First-principles data

We ran transition-state theory on rev-vdW-DF2//r2SCAN+rVV10 on the reaction RuH(dmpd)* + H2 → RuH2* + Hdmpd on Si(100)-(2×1), with one H on each dimer atom, carrying the product of Si-H* + Ru(dmpd)2 → Si-Ru(dmpd)* + Hdmpd (with further changes of bonds) (1.18 nm² cell, gas at 10 Pa) (remark: not checked against measurements; a higher saddle may lie on the way; includes a rearrangement of the surface; other bonds change too; the precursor's own reaction is doubtful; the product can fall back, so it assumes a further step that takes 1 s) and found that its log10 of the net rate per site in s⁻¹, ignoring competing reactions (150 °C) is -12.0, its log10 of the net rate per site in s⁻¹, ignoring competing reactions (250 °C) is -8.1, its log10 of the net rate per site in s⁻¹, ignoring competing reactions (350 °C) is -5.4 and its log10 of the net rate per site in s⁻¹, ignoring competing reactions (450 °C) is -3.5.

We ran transition-state theory on optB88-vdW//r2SCAN+rVV10 on tetrakis(dimethylamido)hafnium adsorbed on a full inhibitor layer of (dimethylamino)dimethyl(octyl)silane (bound by SiMe2(nOct)(NMe2) → SiC12H28N* + ½ H2; 1.9 per nm²), less one molecule per cell, on bare Ru(0001) (1.57 nm² cell) (remark: not checked against measurements; a better pose may have been missed; the reference layer relaxed to a lower form; with estimated vibrations) and found that its Arrhenius activation energy of molecular desorption (250 °C) is 1.17 eV, its log10 of the rate constant of molecular desorption in s⁻¹ (150 °C) is 5.1, its log10 of the rate constant of molecular desorption in s⁻¹ (250 °C) is 7.8 and its log10 of the rate constant of molecular desorption in s⁻¹ (350 °C) is 9.6.

When tricarbonyl(1,3-cyclohexadiene)ruthenium adsorbed on a full inhibitor layer of pyridine (bound by pyridine → C5H4N* + ½ H2; 4.7 per nm²), less one molecule per cell, on clean (111) facet of Cu (1.48 nm² of surface per supercell) is calculated with rev-vdW-DF2//r2SCAN+rVV10 (remark: not checked against measurements), the molecular adsorption energy (negative if bound) is -0.57 eV.

We ran transition-state theory on r2SCAN+rVV10 on the reaction O-H* + Ru(EtCp)(dmpd) → O-Ru(EtCp)* + Hdmpd (Ru(EtCp)(dmpd) = (2,4-dimethylpentadienyl)(ethylcyclopentadienyl)ruthenium) on hydroxylated (-111) surface of monoclinic ZrO2, with 4.5 bridging OH groups per nm² (supercell area 1.33 nm², p_gas = 10 Pa) (remark: this method missed its lab check on sticking probabilities) and found that its log10 of the net rate per site in s⁻¹, ignoring competing reactions (150 °C) is -5.8, its log10 of the net rate per site in s⁻¹, ignoring competing reactions (250 °C) is -4.8, its log10 of the net rate per site in s⁻¹, ignoring competing reactions (350 °C) is -4.0 and its log10 of the net rate per site in s⁻¹, ignoring competing reactions (450 °C) is -3.4.

When (cyclopentadienyl)tris(dimethylamido)hafnium adsorbed on (101) face of α-cristobalite (SiO2) bearing 4.9 silicon–hydrogen bonds per square nanometer (supercell area 1.63 nm², p_gas = 10 Pa) is calculated with transition-state theory on r2SCAN+rVV10 (remark: not checked against measurements), the log10 of the equilibrium fractional coverage by the intact molecule, ignoring reactions (250 °C) is -9.8.

We ran r2SCAN+rVV10 on the reaction HfCp2Me2 → Hf(C5H5)2Me* + Me* (HfCp2Me2 = bis(cyclopentadienyl)dimethylhafnium) on clean (0001) facet of Co (0.84 nm² of surface per supercell) (remark: not checked against measurements) and found that its reaction energy (from the separated reactants to the adsorbed products, with the surface annealed) is -1.85 eV.

We ran optB88-vdW//r2SCAN+rVV10 on the reaction MoCl5 → MoCl4* + Cl* at a full inhibitor layer of acetone (bound by acetone → C3H5O* + ½ H2; 4.7 per nm²) on clean (110) facet of W (1.48 nm² of surface per supercell) (remark: not checked against measurements; an unconfirmed saddle; the adsorbed precursor is ionized, so this holds only at about one per cell; the inhibitors move aside, over an unknown barrier) and found that its activation barrier (from the adsorbed state) is 0.53 eV.

We ran transition-state theory on optB88-vdW//r2SCAN+rVV10 on H2 adsorbed on wurtzite CoO(0001) with 5.7 bridging OH per nm² (a model of cobalt's native oxide), carrying the product of Ru(EtCp)2 → C14H17Ru* + H* (by C-H scission, and then H2O leaves to the gas, taking the surface's OH with it) (1.40 nm² cell, gas at 10 Pa) (remark: not checked against measurements; the precursor's own reaction is doubtful; this method nearly closes the oxide's gap) and found that its log10 of the equilibrium fractional coverage by the intact molecule, ignoring reactions (250 °C) is -7.1.

We ran transition-state theory on optB88-vdW//r2SCAN+rVV10 on the reaction [C2H5S]* + Ru(EtCp)2 → EtCp* + [C2H5S]Ru(EtCp) (Ru(EtCp)2 = bis(ethylcyclopentadienyl)ruthenium) at a full inhibitor layer of diethyl disulfide (bound by Et2S2 → 2 C2H5S*; 2.8 per nm²) on clean TiN(100) (supercell area 1.78 nm², p_gas = 10 Pa) (remark: not checked against measurements; from a constrained structure, not a true saddle; its electronic state is in doubt; the final products' energy is unknown; with estimated vibrations) and found that its log10 of the net rate per site in s⁻¹, ignoring competing reactions (150 °C) is -53.1, its log10 of the net rate per site in s⁻¹, ignoring competing reactions (250 °C) is -43.2 and its log10 of the net rate per site in s⁻¹, ignoring competing reactions (350 °C) is -36.3.

When MoCl5 adsorbed on a full inhibitor layer of butanethiol (bound by BuSH + OH* → C4H9S* + H2O; 5.8 per nm²) on hydroxylated hexagonal La2O3(0001) slab with a surface OH concentration of 10.0 nm⁻² (1.20 nm² of surface per supercell) is calculated with transition-state theory on r2SCAN+rVV10 (remark: not checked against measurements; the slab has a lower form; the surface has many forms, and lower ones may exist; with estimated vibrations), the log10 of the rate constant of molecular desorption in s⁻¹ (250 °C) is 12.8.

We ran rev-vdW-DF2//r2SCAN+rVV10 on the reaction [C4H9S]* + MoO2Cl2 → Cl* + [C4H9S]MoO2Cl at a full inhibitor layer of butanethiol (bound by BuSH + F* → C4H9S* + HF; 4.2 per nm²), less one molecule per cell, on amorphous HfO2 with 6.7 F per nm² (1.19 nm² cell) (remark: not checked against measurements; from a constrained structure, not a true saddle; one patch of a glass that a learned potential made; the slab has a lower form; the true top may be higher) and found that its transition-state energy (relative to the separated reactants) is -0.22 eV and its activation barrier (from the adsorbed state) is 0.60 eV.

We ran transition-state theory on rev-vdW-DF2//r2SCAN+rVV10 on the reaction [C8H17O3P]H* + MoCl5 → [C8H17O3P]MoCl4* + HCl at a full inhibitor layer of octylphosphonic acid (bound by OctPO3H2 → PC8H18O3* + ½ H2; 5.9 per nm²) on bare Mo(110) (1.54 nm² cell, gas at 10 Pa) (remark: not checked against measurements; from a constrained structure, not a true saddle; with estimated vibrations) and found that its log10 of the reaction probability per collision (400 °C) is -58.8.

We ran HSE06-D3(BJ)//r2SCAN+rVV10 on the reaction Ru(cymene)(C6H7)* + H2 → Ru(C6H7)(H2)* + cymene (with the co-reactant's H-H bond parted) on Cu2O(100) with 5.6 bridging OH per nm² (a model of copper's native oxide), carrying the product of Ru(cymene)(chd) → C16H21Ru* + H* (by C-H scission, and then H2O leaves to the gas, taking the surface's OH with it) (1.43 nm² of surface per supercell) (remark: not checked against measurements; a lower path may exist; from a constrained structure, not a true saddle; the precursor's own reaction is doubtful) and found that its transition-state energy (relative to the separated reactants) is 1.50 eV.

We ran transition-state theory on HSE06-D3(BJ)//r2SCAN+rVV10 on the reaction Co(C5H5)* + H2 → CoH* + CpH on amorphous Si3N4 with 4.3 NH2 and 4.3 NH per nm², carrying the product of N-H* + CoCp2 → N-Co(C5H5)* + CpH (supercell area 1.16 nm², p_gas = 10 Pa) (remark: not checked against measurements; a bond of the adsorbed molecule is much longer than in the gas; includes a rearrangement of the surface; its edge-sharing tetrahedra may be unusually reactive; one patch of a glass that a learned potential made; the precursor's own reaction is doubtful; the reference surface relaxed to a lower form; the slab has a lower form) and found that its log10 of the net rate per site in s⁻¹, ignoring competing reactions (150 °C) is -8.1, its log10 of the net rate per site in s⁻¹, ignoring competing reactions (250 °C) is -5.2, its log10 of the net rate per site in s⁻¹, ignoring competing reactions (350 °C) is -3.3 and its log10 of the net rate per site in s⁻¹, ignoring competing reactions (450 °C) is -2.1.

We ran rev-vdW-DF2//r2SCAN+rVV10 on the reaction O-H* + Ru(EtCp)2 → O-Ru(EtCp)* + EtCpH (Ru(EtCp)2 = bis(ethylcyclopentadienyl)ruthenium) on disordered RuO2 layer on Ru(0001), with 3.8 OH per nm² (a model of ruthenium's native oxide) (1.57 nm² cell) (remark: r2SCAN+rVV10 missed its lab check on barriers; a lower path may exist; its electronic state is in doubt; one patch of a glass that a learned potential made) and found that its activation barrier (from the adsorbed state) is 1.49 eV and its transition-state energy (relative to the separated reactants) is 0.46 eV.

We ran transition-state theory on r2SCAN+rVV10 (no better than guessing on published processes) on the initial uptake of MoO2Br2 with no inhibitor on bare cubic TaN(100), distorted versus amorphous SiO2 with 4.1 OH per nm² (precursor at 10 Pa) (remark: this method missed its lab check on sticking probabilities; first steps on ideal surfaces, not a film's selectivity; one patch of a glass that a learned potential made; the limits are for a further step that takes 1 s or no time; the slab has a lower form; this approach missed its lab check on selectivity; uptake on TaN(100) may be too high) and found that its lower limit of log10 of the uptake rate on TaN(100) over that on SiO2 (250 °C) is 2.2, its lower limit of log10 of the uptake rate on TaN(100) over that on SiO2 (400 °C) is 2.8, its lower limit of log10 of the uptake rate on TaN(100) over that on SiO2 (550 °C) is 3.2, its upper limit of log10 of the uptake rate on TaN(100) over that on SiO2 (250 °C) is 4.6, its upper limit of log10 of the uptake rate on TaN(100) over that on SiO2 (400 °C) is 4.7 and its upper limit of log10 of the uptake rate on TaN(100) over that on SiO2 (550 °C) is 4.7.